Simulation summary

Pd2Au3Sn2 (C2/m), (100) surface, 9.2 Å film
functional: DFT-HSE06
electron work function: 4.60 eV

SrCa3Zn2 (P4/mmm)
functional: DFT-PBEsol
density of electronic states g(E) within roughly 0.2 eV on either side of the Fermi level: 0.817 states/eV per atom
VRH shear modulus G: 17.15 GPa
Young's modulus E in the Hill approximation: 41.71 GPa
C11: 52.64 GPa
C12: 8.17 GPa
C13: 13.85 GPa

TeAsCl (P3m1, trigonal), 2D slab, 1 monolayer
functional: rVV10
remark: doubtful
conduction band minimum below the vacuum level: 3.89 eV

Nb8Rh (I4/mmm), (110) surface, 6.8 Å film
functional: PET-MAD-S 1.6 (machine-learned potential)
specific surface energy: 2.59 J m⁻²

CsRbMgCrH6 (P3m1)
functional: LAK
largest atomic spin magnetic moment: 2.033 μ_B
ΔE_mix vs. P-3m1 Cs2MgCrH6 and P-3m1 Rb2MgCrH6: 3.444 meV/atom

InAuSb (F-43m, cubic), Bi_Sb, on 1 of 8 sublattice sites
functional: DFT-HSE06
density of electronic states g(E) within roughly 0.4 eV on either side of the Fermi level: 0.462 states/eV per atom

SiAs2, neutral As vacancy (site 3 of 4) in a sheet, 48-atom cell
functional: DFT-PBEsol
total spin magnetic moment of the cell: 0.992 μ_B
largest atomic spin magnetic moment: 0.124 μ_B

Pb5S4Se (001) (I4/m, tetragonal), d_slab = 11.9 Å
functional: DFT-HSE06
conduction band minimum below the vacuum level: 2.79 eV

HfAsO4F (C2/m, monoclinic), neutral As_i, 28 atoms per supercell
functional: DFT-r2SCAN
total spin magnetic moment of the cell: 1 μ_B
largest atomic spin magnetic moment: 0.202 μ_B

FeTaZr2, slab model of the (110) surface, roughly 9 Å in thickness, outermost Fe sites occupied by Ru
functional: HSEsol
calculated band-gap energy: 0.00 eV

Mg4CdO5 (I-4, tetragonal)
functional: DFT-HSE06
median photon energy hν for optical transitions: 10.20 eV

SrTa4O11 (P6322), Ge substituting for O (site 3 of 3), 1 in 22
functional: DFT-r2SCAN
calculated widest band gap in the vicinity of the Fermi level: 2.461 eV
calculated HOMO-LUMO gap: 0.839 eV

Zn2HgS3 (R3m, rhombohedral)
functional: DFT (LDA)
remark: doubtful: it includes the strain energy of another functional's geometry
formation enthalpy: -0.63 eV/atom

Co3TaTi2 (P4/mmm, tetragonal), Mg_Ti, on 1 of 8 sublattice sites
functional: DFT-r2SCAN
remark: doubtful: it relaxed to a cell whose proportions differ from the given one's by over 8%
substitution energy E_sub: -2.62 eV

AuSr2 (001) (Pnnm, orthorhombic), d_slab = 11.2 Å
functional: r2SCAN+SOC
specific surface energy: 0.56 J m⁻²

KCNS (Pbcm), (010) surface, 6.6 Å film
functional: DFT-PBEsol
conduction band minimum below the vacuum level: 1.85 eV